First-principles data

* Zn5STe4 in Cm, I_Te (site 2 of 2), on 1 of 12 sublattice sites: DFT-HSE06 substitution energy E_sub 1.65 eV
* Cu2ZrTe3 in C2/m, Br_Te (next to 2 Cu and 2 Zr), on 1 of 12 sublattice sites: N12 (remark: doubtful: it includes the strain energy of another functional's geometry) substitution energy E_sub 0.13 eV
* CaRhSi in P4/nmm, In_Si, on 1 of 8 sublattice sites: PET-OMat-S (machine-learned potential) substitution energy E_sub 0.96 eV
* Ti2Ga in Cmcm, Hf substituting for Ti (next to 4 Ga and 8 Ti), 1 in 24: DFT-PBEsol substitution energy E_sub 0.45 eV
* AlB2-type vanadium diboride, Br_B, on 1 of 16 sublattice sites: SCAN (remark: doubtful: it includes the strain energy of another functional's geometry) substitution energy E_sub 9.99 eV
* sodalite-type tetracalcium trialuminate, C_Al, on 1 of 12 sublattice sites: DFT-HSE06 (remark: doubtful: it includes the strain energy of another functional's geometry) substitution energy E_sub 7.77 eV
* post-perovskite MgGeO3 in Cmcm, Pb substituting for Ge, 1 in 6: vdW-DF-cx (remark: doubtful: it includes the strain energy of another functional's geometry) substitution energy E_sub 3.73 eV
* Zr5GaSn3 in P6_3/mcm, Ti_Zr (8-fold site), on 1 of 20 sublattice sites: DFT-HSE06 substitution energy E_sub 0.48 eV
* Ti2Pt2SSe7 in P3m1, Cl_Se (site 6 of 7), on 1 of 21 sublattice sites: PET-MAD-S 1.6 (machine-learned potential) (remark: doubtful: it includes the strain energy of another functional's geometry) substitution energy E_sub -0.90 eV
* WMoSeTe3 in P3m1, Bi_Mo (site 1 of 2), on 1 of 6 sublattice sites: optB88-vdW (remark: doubtful: it includes the strain energy of another functional's geometry) substitution energy E_sub 3.59 eV
* Ta2Nb3VN6 in P-6m2, Pb substituting for Nb (site 2 of 2), 1 in 12: PET-MAD-S 1.6 (machine-learned potential) substitution energy E_sub 6.58 eV
* InGeGaTe3 in P3m1, Zn_Ga, on 1 of 4 sublattice sites: DFT-r2SCAN (remark: doubtful) substitution energy E_sub -0.04 eV
* TiAu2 in I4/mmm, W_Au, on 1 of 18 sublattice sites: SevenNet-0 (machine-learned potential) substitution energy E_sub 1.07 eV
* Pd5AgP in P4/mmm, Hg_Ag, on 1 of 4 sublattice sites: PET-OMat-S (machine-learned potential) substitution energy E_sub -0.40 eV
* MgCd3S4 in P3m1, In_Mg, on 1 of 4 sublattice sites: mBEEF (remark: doubtful: it includes the strain energy of another functional's geometry) substitution energy E_sub 3.03 eV
* L12 TiIr3 in Pm-3m, Cu_Ir, on 1 of 24 sublattice sites: BEEF-vdW (remark: doubtful: it includes the strain energy of another functional's geometry) substitution energy E_sub 0.84 eV
* Nb3ReSe8, W substituting for Nb (site 3 of 3) in a sheet, 1 in 9: MACE-MPA-0 (machine-learned potential) substitution energy E_sub 0.36 eV
* GaAs (gallium arsenide) in P4_2/mnm, Bi_As, on 1 of 16 sublattice sites: r2SCAN+SOC (remark: doubtful: it includes the strain energy of another functional's geometry) substitution energy E_sub 1.33 eV
* rhombohedral Bi2Se3 in R-3m, Lu substituting for Bi, 1 in 14: DFT (LDA) (remark: doubtful: it includes the strain energy of another functional's geometry) substitution energy E_sub -3.40 eV
* Ga4GeSb2Te in I-42m, Al_Ga, on 1 of 16 sublattice sites: PET-MAD-S 1.6 (machine-learned potential) substitution energy E_sub -0.02 eV
* In3Al3P5As in P1, Si_In (site 2 of 3), on 1 of 6 sublattice sites: DFT-r2SCAN substitution energy E_sub 1.42 eV
* Ag2ZnGeSe4 in I-4, Sn substituting for Ge, 1 in 5: vdW-DF-cx (remark: doubtful: it includes the strain energy of another functional's geometry) substitution energy E_sub -0.27 eV
* wurtz-stannite Cu2CdSiS4, Mn_Si, on 1 of 4 sublattice sites: DFT (LDA) (remark: doubtful: it includes the strain energy of another functional's geometry) substitution energy E_sub 1.68 eV
* SnSi5C6 in Cm, In_Si (site 2 of 5), on 1 of 15 sublattice sites: DFT-PBEsol substitution energy E_sub 3.31 eV